DFT results

fluorinated monoclinic ZrO2(-111), with 18.0 F per nm², top Zr atom (originally bonded to 6 F; already out on the surface, 6.4 Å from its lattice site) carrying 1 PEt3, in a rebuilt form of the surface, 1.33 nm² cell / r²SCAN+rVV10 (remark: a state may be metastable; the surface has many rebuilt forms, and lower ones may exist; the surface is metastable, as it has a lower form) / Bader charge of the Zr atom: 2.75 e / total net charge on the ligands (Bader): 0.25 e / Zr atom outward displacement: -0.13 Å / shortest bond length between the Zr atom and the surface: 2.09 Å / N_b(Zr–surface), remaining: 3
β-ZrF4(100) with one added ZrF4 unit, added Zr atom (originally bonded to 6 F) carrying 1 tfac (the surface has 1 F fewer; tfac = trifluoroacetylacetonate), 1.54 nm² cell / r²SCAN+rVV10 / Bader charge of the Zr atom: 2.84 e / total net charge on the ligands (Bader): -0.57 e / Zr atom outward displacement: 0.12 Å / shortest bond length between the Zr atom and the surface: 2.11 Å / N_b(Zr–surface), remaining: 4
(100) crystal plane of beta-phase ZrF4, as a surface, top Zr atom (originally bonded to 6 F) carrying 2 OH (the surface has 2 F fewer), surface area of 1.54 nm² per cell / r²SCAN+rVV10 / Bader charge of the Zr atom: 2.82 e / total net charge on the ligands (Bader): -1.22 e / Zr atom outward displacement: 0.02 Å / shortest bond length between the Zr atom and the surface: 2.05 Å / N_b(Zr–surface), remaining: 4